Crystal & Case & Theory & Contribution of the assigned motion to the band [%] \\
\hline
α-cristobalite SiO2(101) with 4.9 single silanols per nm² & band of the bend of OH bonded to Si (mixed with the Si-O stretch of OH bonded to Si; motion of the slab's own bonds; the 2nd highest in wavenumber of 3 such; one mode per cell) at the reacting site before the step Hf-O-H* + TiCl4 → Hf-O-TiCl3* + HCl (earlier: HfCl4 binds at O-H and loses Cl as HCl, then H2O replaces the grafted group's Cl with OH, releasing HCl (three times)), 1.6 nm² cell & r²SCAN+rVV10 & 67 \\